{"compound": "Be2Sn2P3As", "space_group": "C2", "system": "+1.2% biaxial strain in the (001) plane", "method": "HSE06", "computed smallest direct gap [eV]": 1.615}